| Crystal | Space group | Theory | Volume [A^3/atom] |
|---|---|---|---|
| CuNiRu | P3m1, trigonal | MACE-MPA-0 (machine-learned potential) | 12.4 |
| Pt₂SSe₃ | P3̄m1, trigonal | r²SCAN+rVV10 | 20.7 |